DFT results

According to r²SCAN, LGS in #143 has a r2SCAN electronic dielectric constant of 3.71.